[r²SCAN] Rb3Bi2(PO4)3 (C2/c): volume = 16.4 Å³ per atom
[r²SCAN] MnAg5Sb2 (Pmm2): volume = 19.4 Å³ per atom